With r2SCAN+U+rVV10, we obtain for CsKTi2Br8 [P-1, No. 2] a shortest Ti–Br bond length of 2.43 Å, a shortest K–Br bond length of 3.25 Å and a shortest Cs–Br bond length of 3.74 Å.
With r²SCAN, we obtain for Sc5NbN6 [C2/m] a shortest Nb–N bond length of 2.19 Å and a shortest Sc–N bond length of 2.23 Å.
Calculations on CrPaCl6 [C2/m, No. 12] with r2SCAN+U+rVV10 yield a shortest Cr–Cl bond length of 2.42 Å and a shortest Pa–Cl bond length of 2.59 Å.
Calculations on Rb2GeSb2 [Ibam, No. 72] with r2SCAN+rVV10 yield a shortest Ge–Sb bond length of 2.67 Å and a shortest Rb–Ge bond length of 3.68 Å.
With r²SCAN, we obtain for L12 NbCo3 [Pm-3m] a shortest Nb–Co bond length of 2.56 Å.
With r²SCAN, we obtain for ZrPd6In5 [Immm, No. 71] a shortest Pd–In bond length of 2.78 Å and a shortest Zr–Pd bond length of 2.81 Å.
Calculations on K2Mo3As3 [P-6m2, No. 187] with r2SCAN+rVV10 yield a shortest Mo–As bond length of 2.63 Å and a shortest K–As bond length of 3.26 Å.
Calculations on CaAsSe3 [P1, No. 1] with r2SCAN+rVV10 yield a shortest As–Se bond length of 2.35 Å, a dNN(Se–Se) of 2.59 Å and a shortest Ca–Se bond length of 2.83 Å.
Calculations on RbHoMgBr6 [P-31c] with r2SCAN+rVV10 yield a shortest Mg–Br bond length of 2.68 Å, a shortest Ho–Br bond length of 2.77 Å and a shortest Rb–Br bond length of 3.37 Å.
With r²SCAN, we obtain for HfTi2Ni2Pd2As4 [Pm, No. 6] a shortest Ni–As bond length of 2.36 Å, a shortest Pd–As bond length of 2.44 Å, a shortest Ti–As bond length of 2.49 Å and a shortest Hf–As bond length of 2.68 Å.
With r²SCAN, we obtain for NiPdAuSn [F-43m, No. 216] a shortest Ni–Au bond length of 2.73 Å, a shortest Ni–Sn bond length of 2.73 Å and a shortest Pd–Au bond length of 2.73 Å.
Calculations on SrNiGa6 [P4/mmm, No. 123] with r²SCAN yield a dNN(Ga–Ga) of 2.48 Å, a shortest Ni–Ga bond length of 2.49 Å and a shortest Sr–Ga bond length of 3.26 Å.
Calculations on Cs2PdPoO6 [P-3m1] with r²SCAN yield a shortest Pd–O bond length of 2.02 Å, a shortest Po–O bond length of 2.08 Å and a shortest Cs–O bond length of 3.20 Å.
With r²SCAN, we obtain for PaNp2O6 [Immm, No. 71] a shortest Pa–O bond length of 2.28 Å and a shortest Np–O bond length of 2.38 Å.
With r2SCAN+rVV10, we obtain for Ba6TeSe2S3 [C2/m, No. 12] a shortest Ba–S bond length of 3.18 Å, a shortest Ba–Se bond length of 3.29 Å and a shortest Ba–Te bond length of 3.40 Å.
With r²SCAN, we obtain for LaAl4Cm3O12 [R32, No. 155] a shortest Al–O bond length of 1.90 Å, a Cm–O nearest-neighbor distance of 2.38 Å and a shortest La–O bond length of 2.45 Å.
Calculations on Rb2Y2Te3S [P3m1] with r2SCAN+rVV10 yield a shortest Y–S bond length of 2.84 Å, a shortest Y–Te bond length of 3.07 Å, a shortest Rb–S bond length of 3.40 Å and a shortest Rb–Te bond length of 3.58 Å.
With r2SCAN+U+rVV10, we obtain for Tl2Cu3Br8 [C2/m, No. 12] a shortest Cu–Br bond length of 2.43 Å and a shortest Tl–Br bond length of 2.76 Å.
With r²SCAN, we obtain for La2AgZn3 [Fmmm, No. 69] a dNN(Zn–Zn) of 2.63 Å, a shortest Ag–Zn bond length of 2.73 Å and a shortest La–Ag bond length of 3.25 Å.
Calculations on Sc6ZnGa3 [P21/m, No. 11] with r²SCAN yield a shortest Sc–Ga bond length of 2.73 Å, a shortest Sc–Zn bond length of 2.73 Å and a dNN(Sc–Sc) of 2.96 Å.
With r²SCAN, we obtain for lead sesquioxide (Pb2O3) [Pmn21, No. 31] a shortest Pb–O bond length of 2.24 Å.
With r2SCAN+rVV10, we obtain for C3H5N3O2 [Pna21, No. 33] a shortest H–N bond length of 1.03 Å, a shortest C–H bond length of 1.09 Å, a shortest C–O bond length of 1.23 Å and a shortest C–N bond length of 1.35 Å.
With r²SCAN, we obtain for BaAuGa2 [Cmcm, No. 63] a shortest Au–Ga bond length of 2.65 Å and a shortest Ba–Au bond length of 3.44 Å.
With r²SCAN, we obtain for LaNi2In2 [C2/m, No. 12] a dNN(Ni–Ni) of 2.51 Å, a shortest Ni–In bond length of 2.64 Å and a shortest La–Ni bond length of 2.73 Å.